Calculated properties

Calculations on the gas-phase reaction BiMeCl2 → BiCl2 + Me with ωB97M(2)//PBE0-D3(BJ) (remark: not checked against measurements) yield a bond dissociation enthalpy at 298 K of 215.3 kJ/mol.
Calculations on Si(OH)F<sub>2</sub>–OSiH<sub>3</sub> + H2O (aqueous Si–O cleavage, SiO<sub>2</sub> cluster model) (model with 3 extra explicit waters, reacting associatively in pure water) with ωB97M-V/SMD//B3LYP-D4 (remark: this method missed its lab check) yield an electronic energy of the third intermediate relative to the separated reactants (adduct) of -17.6 kJ/mol, an electronic energy of the fourth transition state relative to the separated reactants (Si-O breaks) of -13.4 kJ/mol and an electronic energy of the product complex relative to the separated reactants of -30.3 kJ/mol.
With rev-vdW-DF2 with spin-orbit coupling, we obtain for a 4-layer stack of H-MoTe2 in AbA BcB CbC BaB stacking (stacking sequence read from the bottom up, capital letters denote anions) (remark: not checked against measurements) a mean electrostatic potential at layer 2's atoms minus layer 1's (from the bottom) of -47.4 mV, a mean electrostatic potential at layer 3's atoms minus layer 2's (from the bottom) of -3.9 mV and a mean electrostatic potential at layer 4's atoms minus layer 3's (from the bottom) of -63.6 mV.
Calculations on the gas-phase dissociative electron attachment e⁻ + Hf(NEtMe) → Hf + NEtMe⁻ with PBE0-D3(BJ)//ωB97X-D3(BJ) (remark: not checked against measurements; an atom's spin-orbit lowering may be too small) yield a thermochemical threshold energy at 0 K of 3.35 eV.
Calculations on CO2 adsorbed on bare MgO(100) (coverage 0.71 per nm², intact) with rev-vdW-DF2//r2SCAN+rVV10 yield an adsorption energy (negative if bound) of -0.55 eV.
Calculations on Ti on Ru's site at the coherent twin boundary on (111) in Ru (space group Fm-3m) with r²SCAN (remark: this method missed its lab check) yield a change in the fault energy per 1% of sites (estimated for a dilute random solution) of -7.1 mJ/m².
Calculations on thermal ALD of TiSi2 on Si-terminated C54-TiSi2(111) from Ti(CH3CH(CH3)O)4, then Si2Cl6, then H2 (doses: 10 Pa for 2 s then 100 Pa for 10 s then 100 Pa for 10 s, with 5 s purges) with a mean-field microkinetic model on optB88-vdW//rev-vdW-DF2 (worse than guessing on published processes) (remark: this model missed its lab check; the model has no sink for the precursor's carbon, so any that stays limits growth; saturation is unsure, as dense layers rebuild the surface; no growth of TiSi2, with solid SiC favoured; that may be false, as this functional puts deposition too far uphill; not yet steady) yield a net Si growth per cycle (300 °C) of 0.00 atoms/nm², a net Ti growth per cycle (300 °C) of 0.00 atoms/nm², a net Si growth per cycle (400 °C) of 0.00 atoms/nm² and a net Ti growth per cycle (400 °C) of 0.00 atoms/nm².
With HSE06 on r2SCAN geometries, we obtain for an O atom (bonded to 3 Ga; 2.72 Å from the defect) at an O vacancy holding two H (charge +2; as one H on metal and a hydroxyl; the missing O was bonded to 3 Ga; nearest metals Ga at 1.8 Å, Ga at 1.9 Å, Ga at 2.4 Å, Ga at 3.1 Å and Ga at 3.5 Å) in non-crystalline Ga<sub>2</sub>O<sub>3</sub> (remark: such values missed their lab check; a learned potential made the glass) a quadrupole coupling C_Q of ¹⁷O of 4.96 MHz.
Calculations on an O atom (bonded to 1 In and 2 Ga; 3.36 Å from the defect) at interstitial H (charge +1; as a hydroxyl; nearest metals In at 2.6 Å, In at 2.7 Å, Ga at 2.8 Å, In at 2.8 Å and Ga at 2.9 Å) in non-crystalline In-Ga oxide of metal composition In:Ga = 1:1 with r²SCAN (remark: such values missed their lab check; a learned potential made the glass) yield a quadrupole coupling C_Q of ¹⁷O of 5.87 MHz and a field-gradient asymmetry η of 0.26.
With r2SCAN ΔSCF, we obtain for an O atom (of a hydroxyl; neighbours In at 2.12 Å (which has 6 O), In at 2.31 Å (6 O); H at 0.967 Å; 0.97 Å from the defect) at interstitial H (charge +1; as a hydroxyl; nearest metals In at 2.7 Å, Ga at 2.9 Å, In at 2.9 Å, Ga at 3.2 Å and Ga at 3.3 Å) in a-InGaZnO (In:Ga:Zn = 1:2:1) (remark: a learned potential made the glass; includes a lasting rearrangement of the glass; without the cell's charged background, about 0.2 eV higher per unit of positive charge) a core-level O 1s binding-energy shift (relative to its element's mean in the defect-free film) of 0.88 eV.
Calculations on gaseous Mo(NtBu)2Me⁺ (singlet, cation of: bis(tert-butylimido)(methyl)molybdenum) with ωB97X-D3(BJ) yield a Hirshfeld charge on the Mo atom of 0.95 e, a Hirshfeld charge on each tert-butylimido ligand of 0.04 e and a Hirshfeld charge on the methyl ligand of -0.03 e.
With LAK on r2SCAN geometries, we obtain for 3C-SiC (F-43m) with Te on 1.56% of the C sites (7.6×10²⁰ cm⁻³) (periodic array of neutral dopants, at the undoped r2SCAN lattice, no spin-orbit coupling) (remark: not checked against measurements) a spectral weight kept by the unfolded band (at the Fermi surface) of 64 %, a share of the band on Te (at the Fermi surface) of 4.3 % and a share of the band on the replaced atom before doping (at the Fermi surface) of 0.4 %.